- ilmenite-type ZnTiO3, +2.4% equibiaxial strain in (11-20), other strain components zero: GGA-PBEsol computed energy gap 3.01 eV [experimental value: unstrained ZnTiO3 (R-3): band gap 3.1 eV]